DFT results

BaAg2SiSe2Te2 (100) (C2, #5) (t_film = 14.7 Å) was studied in vdW-DF-cx (remark: doubtful: it includes the strain energy of another functional's geometry), where its γ_surf equals 0.4 J m⁻².

Cs2CaF4 (001) (I4/mmm, #139) (t_film = 22.1 Å) was studied in r2SCAN+SOC, where its γ_surf equals 0.2 J m⁻².

PdNiSn2 (10-10) (P-3m1, #164) (t_film = 6.9 Å) was studied in BEEF-vdW (remark: doubtful: it includes the strain energy of another functional's geometry), where its γ_surf equals 1.0 J m⁻².

Mg5Pt6Al (001) (Immm, #71) (t_film = 6.2 Å) was studied in r²SCAN, where its γ_surf equals 1.5 J m⁻².

Within GGA-PBEsol, CdZn4Se4Te (010) (Imm2, #44) (t_film = 8.2 Å) is found to have a γ_surf of 0.4 J m⁻².

ZrAuCu (11-20) (P-6m2, #187) (t_film = 6.7 Å) was studied in GGA-PBEsol, where its γ_surf equals 2.1 J m⁻².

Within r²SCAN, Au3Sb2 (010) (Pbam, #55) (t_film = 4.2 Å) is found to have a γ_surf of 0.4 J m⁻².

In3Al2PSb4 (11-20) (R3m, #160) (t_film = 6.6 Å) was studied in r2SCAN+D4+SOC (remark: doubtful: it includes the strain energy of another functional's geometry), where its γ_surf equals 0.6 J m⁻².

Pd3Au4Cu (010) (C2/m, #12) (t_film = 8.0 Å) was studied in r²SCAN, where its γ_surf equals 1.4 J m⁻².

Within GGA-PBEsol, Hf3Co2Zn3 (10-10) (P-62m, #189) (t_film = 11.6 Å) is found to have a γ_surf of 2.4 J m⁻².

The (11-20) surface of CaZnPH (R-3m) (9.9 Å film) was studied in LDA (remark: doubtful: it includes the strain energy of another functional's geometry), where its γ_surf equals 1.0 J m⁻².

AgPb2ClBr4 (100) (C2/m, #12) (t_film = 5.9 Å) was studied in MACE-MPA-0+D3(BJ) (machine-learned potential), where its γ_surf equals 0.4 J m⁻².